Q: What does PET-OMat-S (machine-learned potential) give for Ca4TeSBr2 [P2/m, #10]?
A: The elastic Debye temperature θD is 246.3 K.